| Crystal | Space group | System | Method | Remark | Result |
|---|---|---|---|---|---|
| aqueous equilibrium [Cr(C2H8NO)(OH)(H2O)4]³⁺ ⇌ [Cr(C2H6NO)(H2O)4]²⁺ + H2O + H⁺ | - | ligand, in any protonation state: ethanolamine | ωB97M-V/C-PCM//B3LYP-D4 with no outer waters and a literature proton hydration energy | the same calculation in ωB97M-V/SMD missed its lab check | −log Ka at 25 °C -8.2 |
| CHCCHCC(ads) → CHCC(ads) + CHC(ads) on IrAl(110) (Al/Ir termination, Al precoverage 15.6 nm⁻²) | - | periodic surface cell of 1.02 square nanometres | RPBE//rev-vdW-DF2 | the surface itself rearranges; the barrier may be too high, as the path starts above the reactants' lowest state; the products may have a lower form, or attract | reverse activation barrier from the separately adsorbed products 0.71 eV |
| an intermediate of the gas-phase oxidative addition NbCp(CO)3 + SiH2Cl2 → NbH(SiHCl2)Cp(CO)3 | - | singlet, with both the old and the new bonds | r2SCAN-D4//ωB97X-D3(BJ) | not checked against measurements | ΔH(298 K) relative to separated reactants -102.2 kJ mol⁻¹ |
| diffusion of the pair of substitutional Ru and a vacancy on Al sites in bulk L12 Al3Sc | - | - | RPBE | not checked against measurements | migration activation energy 1.83 eV |
| clean Cu(111) | - | band of the umbrella of CH3 bonded to Si (3 modes per cell) at the reacting site after the step SiMe3(NMe2) → SiMe3* + NMe2*, slab model with a cell area of 0.9 nm² | GGA-PBEsol | such values missed their lab check in r2SCAN+rVV10; the product may have lower forms | harmonic vibrational frequency (intensity-weighted average) 1188 1/cm |
| clean Rh(111) | - | C atom (bonded to 3 H and N; one of 8 alike) of intact adsorbed Hf(NMe2)4, at a coverage of 1.01/nm² | RPBE ΔSCF on r2SCAN+rVV10 geometries | not checked against measurements | core-level C 1s binding-energy shift (relative to C bonded to 3 H and N in gaseous Hf(NMe2)4, a mean over 8 such atoms, after adding the adsorbate-free surface's work function) -0.53 eV |
| O2 molecule at an interstitial site in amorphous InGaZnO with an In:Ga:Zn ratio of 2:1:3 | - | at a site beside a void where it rests at charge 0 as a triplet O2 molecule, O–Zn bonds of 2.28 Å and 2.19 Å, Fermi level at the conduction band minimum, against O2 gas | HSE | a learned potential made the glass; not checked against measurements, and a related check on crystals missed; without dispersion; one site in one model | energy required to form the defect in charge state -1 0.43 eV; energy required to form the defect in charge state -2 -0.06 eV |
| anatase TiO2(001) ALD starting surface with 4.7 terminal hydroxyls (OH) per nm² | - | reaction OH* + N2H4 → NHNH2* + H2O (surface group's replacement), 1.28 nm² simulation cell | r2SCAN+rVV10 | - | zero-point vibrational contribution to the activation energy out of the adsorbed precursor state -0.13 eV; ΔE_ZPE of the TS with respect to the separated reactants 0.00 eV; ΔZPE_ads before reaction 0.13 eV; change in zero-point energy from the separated reactants to the separated products -0.04 eV |
| aqueous-phase ligand exchange [Zn(NO3)2(H2O)4] + NO3⁻ ⇌ [Zn(NO3)3(H2O)3]⁻ + H2O | - | ligand, in any protonation state: nitrate | LC-ωPBE-D3(BJ)/SMD//B3LYP-D4 with no outer waters | the same calculation in ωB97M-V/SMD missed its lab check; the method's mean absolute error on like measurements is 10.4 log units | log10 of the stability constant at 25 °C -0.8 |
| single F atom inserted into amorphous Ta75Si25 | - | one model cell, bottleneck saddle of the easiest infinite path, saddle neighbours Ta 2.14/2.17/2.29/2.31 Å, ZPE not included | PBEsol on rescaled r2SCAN geometries | not checked against measurements; for H in metallic glasses such barriers are mostly above the measured ones; a learned potential made the glass | Ea,perm (per atom, vs. F2 gas) -0.93 eV |
| germanium-doped cubic BN (space group F-43m), 3.12% B-site substitution, 2.7×10²¹ cm⁻³ | - | periodic charge-neutral doping, pristine r2SCAN lattice constants, SOC not included | HSE06 on r2SCAN geometries | not checked against measurements | EF relative to the CB edge 0.781 eV |
| W | No. 229 | ordered alloy with Ga on 1 of 16 W sites, uncharged W15Ga ordered cell, symmetry Pm-3m, pulled along [100] under uniaxial stress | r²SCAN | - | d(W–W) (most elongated W–W bond, tensile strain ε = 12.5%) 3.610 angstrom; d(W–W) (most elongated W–W bond, tensile strain ε = 15%) 3.682 angstrom; d(W–W) (most elongated W–W bond, tensile strain ε = 17.5%) 3.742 angstrom |
| F loss from TaF5* to give TaF4* and F* on the Si-terminated (10-12) facet of TaSi2 already carrying 17.7 Ta adatoms per nm² | - | periodic surface cell of 1.53 square nanometres | rev-vdW-DF2 | the layer has a lower arrangement that the search missed; the surface itself rearranges; a lower path, on which other bonds change too, may exist | r(Ta···F) of the scissile bond in the transition structure 2.53 angstrom; rigid-slab imaginary frequency at the first-order saddle point, given as a positive number 174 1/cm; q_Bader(ads) at the TS -2.24 e; ΔZPE‡ (forward) -0.02 eV |
| gas-phase protolysis NiCp2 + PH3 → Ni(PH2)Cp + CpH | - | - | PBE0-D3(BJ)//ωB97X-D3(BJ) | the same calculation in ωB97M-V missed its lab check on transition metals' reaction enthalpies | enthalpy change from reactants to products at 298 K 108.5 kJ mol⁻¹ |
| reaction Ni(iPr-amd)2* → Ni(CH3CH(CH3)NC(CH2)NCH(CH3)CH3)(iPr-amd)* + H* on Ni/Si-terminated NiSi(111) precovered with 3.9 CH3 per nm² | - | 1.54 nm² cell, iPr-amd: N,N'-diisopropylacetamidinate | harmonic transition-state theory on RPBE//rev-vdW-DF2 | an adsorbed state may be short-lived; the surface itself rearranges; the layer rearranges into a higher form than its reference, and a lower one may exist; may be too fast, as any rise to the separated fragments isn't counted; the reactant is unbound in this method, so this means little | 200 °C forward rate constant, log10(k/s⁻¹) -37.1; 300 °C forward rate constant, log10(k/s⁻¹) -29.3; 400 °C forward rate constant, log10(k/s⁻¹) -23.8 |
| In-Ga-Zn oxide (amorphous, 2:1:1 metal atomic ratio) | - | O atom (neighbours Ga at 1.83 Å (which has 4 O), Zn at 1.94 Å (4 O), In at 2.11 Å (5 O); 3.02 Å from the defect) at an O vacancy (charge +2; the missing O was bonded to 1 In, 2 Ga and 1 Zn; nearest metals Ga at 2.1 Å, Ga at 2.3 Å, In at 2.7 Å, Ga at 3.0 Å and Zn at 3.0 Å) | HSE06 ΔSCF on r2SCAN geometries | not checked against measurements; a learned potential made the glass; includes a lasting rearrangement of the glass; without the cell's charged background, about 0.2 eV higher per unit of positive charge | O 1s core-level binding energy shift relative to the O average in the defect-free film 0.35 eV |
| α-In2Se3-structured bilayer In2S3 with cation coordination 6-4-4-6 and site sequence AcBbA BcCaB from bottom to top | - | anion sites in capitals, lowest plane first, at a biaxial strain of -2% | rev-vdW-DF2 | not checked against measurements; a layer's own planes slip at some shifts, so it may keep its form only by symmetry | van der Waals gap (distance between facing atomic planes) 2.999 angstrom; change in electrostatic potential from the bottom vacuum to the top vacuum -0.1 mV; interlayer C-mode frequency (rigid-layer approximation) 13.7 1/cm; rigid-layer compressional mode frequency 24.7 1/cm; electrostatic potential offset Δφ of the upper layer relative to the lower (averaged over atomic positions) -0.4 mV |
| the reaction Ta((CH3)3CN)(N(CH3)2)3(NH3)* → Ta((CH3)3CN)(HN(CH3)2)(N(CH3)2)2(NH2)* on N-terminated ε-TaN(10-11) | - | - | harmonic transition-state theory on RPBE//rev-vdW-DF2 | further bonds break past the saddle | log10(k_rev/s⁻¹) at 300 °C 1.9 |
| amorphous oxide of In and Zn in the atomic ratio 2:1 | - | In atom (with a share of the trapped electrons; neighbours O at 2.10, 2.10 and 2.14 Å; nearest metal In at 2.84 Å; 1.42 Å from the defect) at an O vacancy (charge 0; the missing O was bonded to 4 In; nearest metals In at 1.4 Å, In at 2.0 Å, In at 2.4 Å, In at 2.8 Å and Zn at 3.7 Å) | r2SCAN ΔSCF | not checked against measurements; a learned potential made the glass | In 3d core-level binding energy shift relative to the In average in the defect-free film 0.15 eV |
| Si2N2O | No. 36 | C substituting for N adjacent to antisite O on the N sublattice, charge +1, spin 1/2, about C1 symmetry, nucleus: Si with 2 O at 1.59 to 1.78 Å, 1 N at 1.69 Å and 1 C at 1.79 Å, 1.79 Å from the atom with the most spin | HSE | the isotropic part lacks core polarization | ²⁹Si HFC Axx (principal value of smallest magnitude) 42.2 MHz; intermediate-magnitude principal value of the ²⁹Si hyperfine tensor 45.9 MHz; silicon-29 hyperfine interaction along the principal axis of strongest coupling 47.0 MHz |
| Ta2O5 (amorphous) | - | reaction Ta-O + HBr → Ta-Br + H-O of one molecule with one Ta-O bond, one representative site, d(Ta–O) = 1.93 Å, ∠Ta–O–Ta = 135°, attacked Ta bound to 5 O, leaving O to 2 Ta | rev-vdW-DF2 on r2SCAN+rVV10 geometries | not checked against measurements; a learned potential made the glass; other bonds change too; the search is unsure in glasses with a metal; includes a lasting rearrangement of the glass | ΔE(free molecule + empty glass → pre-reaction complex) 2.78 eV |
| hydroxylated (-111) surface of monoclinic HfO2 with 2.3 terminal OH/nm² and 2.3 bridging OH/nm² | - | band of the bend of OH bonded to two Hf (the 3rd highest in wavenumber of 3 such; one mode per cell) at the reacting site after the step O-H* + HfCl4 → O-HfCl3* + HCl, slab model with a cell area of 1.3 nm² | GGA-PBEsol | not checked against measurements; the product may have lower forms; rough, from few k-points | IIR per cell (in-plane, x + y) 230 km/mol |
| the aqueous oxidation of the In-N bond of InCl2(H2O)-NH2 (a cluster model of InN) by Br2 | - | 3 further explicit waters, etchant at 1 mol/L, multistep oxidation | r2SCAN-D4/SMD//B3LYP-D4 | this method missed its lab check; includes the metal's uptake of water; the metal may hold too few waters | ΔGPC relative to isolated reactants (T = 25 °C) -17.3 kJ mol⁻¹ |
| 4H-SiC(0001) slab whose top Si atoms each carry one OH | - | ordered monolayer of the silanetriol C11H26O4Si (O-H* + R-Si(OH)3 → O-Si(OH)2R* + H2O, R = 11-hydroxyundecyl), grafting density 3.49 molecules/nm², 2 per simulation cell | optB88-vdW on rev-vdW-DF2 geometries | this kind of calculation missed its lab check; on the hexagonally stacked one of this polytype's two terraces; such changes were mostly too negative; the silanes aren't cross-linked; the uncoated slab has two close forms, which differ in work function | WF shift vs. uncoated substrate (flat-band vacuum-level step) 1.36 eV |
| gaseous TaCl3(OEt) | - | name: trichloro(ethoxo)tantalum | G0W0@ωB97X-D3(BJ)//ωB97X-D3(BJ) | not checked against measurements | negative of the energy of occupied level 13 relative to vacuum, counted from the highest, degenerate levels grouped 14.4 eV; negative of the energy of occupied level 14 relative to vacuum, counted from the highest, degenerate levels grouped 15.6 eV; negative of the energy of occupied level 15 relative to vacuum, counted from the highest, degenerate levels grouped 17.0 eV; negative of the energy of occupied level 16 relative to vacuum, counted from the highest, degenerate levels grouped 17.0 eV; negative of the energy of occupied level 17 relative to vacuum, counted from the highest, degenerate levels grouped 17.1 eV; negative of the energy of occupied level 18 relative to vacuum, counted from the highest, degenerate levels grouped 21.3 eV |
| ferroelectric LiNbO3 | - | Ir substituting for Li | HSE | a further charge may be stable | minimum stable charge q_min -4 e |
| TiC | No. 225 | Re substituting for Ti, chemical potentials bounded by the elemental phases or spontaneous vacancy formation, competing compounds not considered | optB86b-vdW on r2SCAN geometries | not checked against measurements | solution energy of Re under Ti-rich conditions, relative to bulk Re 0.79 eV; solution energy of Re under C-rich conditions, relative to bulk Re -0.07 eV |
| a-In2O3 | - | O atom (bonded to 3 In at 2.07 to 2.11 Å) (the higher in coupling of 2 such), melt-quench model no. 7, without defects | r2SCAN with semicore states | such values missed their lab check; a learned potential made the glass | oxygen-17 quadrupolar coupling C_Q 4.79 MHz |
| gaseous Pr(phen)(S2CNEt2)3 | - | from the crystal with space group P21/c, 4 formula units per primitive cell | rev-vdW-DF2 | - | electric dipole moment 6.36 D; mean distance between bonded praseodymium and sulfur atoms 2.912 angstrom; mean distance between bonded praseodymium and nitrogen atoms 2.665 angstrom |
| wurtzite AlN with 8.33% Be and 8.33% Si on the cation sublattice | - | 0 GPa, one Al40Be4Si4N48 quasirandom supercell, spatially uniform +P to −P switching through P6_3/mmc | r²SCAN | not checked against measurements | ferroelectric switching barrier 250.5 meV per formula unit; energy of the switched state relative to the initial state, with the dopant sites unchanged -2.2 meV per formula unit; c-axis spontaneous polarization, half the polarization change on switching 137.5 μC/cm² |
| Hf grain-boundary diffusion in the (11-21)[1-100] symmetric tilt GB of HCP Ru | - | - | GGA-PBEsol | the same calculation in r2SCAN missed its lab check | energy of substitutional Hf relative to the lowest-energy Hf configuration there 0.00 eV; ΔE(Hf_Ru–V_Ru) vs. the lowest-energy Hf configuration there 1.53 eV |
| interstitial H near the interface of SiO2 on the polar faces of Al0.25Ga0.75N | - | 3.6 Å inside the amorphous SiO2 from interface 2, where it meets the N face (000-1) of Al0.25Ga0.75N, charge +1 geometry bonded to 1 O, charge -1 geometry bonded to 1 Ga | TASK | one site in one model; includes a wider rearrangement of the stack; the same calculation in HSE06 missed its lab check | energy of the +1/-1 transition level relative to the valence-band edge of Al0.25Ga0.75N 2.69 eV |